Q: What does HSE06 on r²SCAN+rVV10 geometries give for indium- and lutetium-codoped wurtzite AlN, with 4.17% and 4.17% of cation sites occupied, respectively (stress-free, single Al44In2Lu2N48 special quasirandom structure, lowest-barrier path found without constraints for polarization reversal in 48 formula units) (remark: not checked against measurements)?
A: The switching barrier is 81.1 meV per formula unit.

Task: estimate the HSE06 ΔSCF on r²SCAN+rVV10 geometries result for a C atom (bonded to 3 H and Al; C-Al 1.97 Å) of intact adsorbed AlMe3 on AlN(10-10), with one NH2 on each top Al and one H on each top N (coverage 1.08 per nm²) (remark: not checked against measurements).
Answer: core-level C 1s binding-energy shift (relative to C bonded to 3 H and Al in gaseous AlMe3) -2.42 eV

Task: estimate the PBEsol + harmonic transition-state theory on rescaled r²SCAN geometries and vibrations result for interstitial S (S_i) diffusion in tungsten disilicide (WSi2) (No. 139) ((001) in-plane, fastest direction overall, S2 gas at 1 bar, extrapolated from infinite dilution assuming no compound forms) (remark: not checked against measurements).
Answer: log10 of the permeability in atoms/(m s) (100 °C) -76.7, log10 of the permeability in atoms/(m s) (400 °C) -34.8 and log10 of the permeability in atoms/(m s) (800 °C) -15.4

Q: What does PBE0-D3(BJ)//ωB97X-D3(BJ) give for the gas-phase protolysis WO(NH2)2F2 + NH3 → WO(NH2)3F + HF (remark: the same calculation in ωB97M-V missed its lab check on transition metals' reaction enthalpies)?
A: The reaction enthalpy at 298 K is 41.9 kJ/mol.